Calculated properties

LaRh2AsP [P4/nmm] / r2SCAN meta-GGA / E_f -1.2 eV per atom
GaZnMg₁₄ [P6̄m2, #187] / r2SCAN meta-GGA / CIE 1976 lightness 96 / colour parameter a* 0.00 / b* 0.00 / C*ab 0.00
Zn₄Pt₃Ni₂ [C2/m, #12] / r2SCAN meta-GGA / magnitude of the spin contribution to the nickel magnetic moment in the presence of SOC 0.18 μB
NbV2Fe3 [P4/mmm] / r2SCAN meta-GGA / hyperbolic bandwidth 0.00 eV / average interband ε₂ between 800 and 2500 nm 47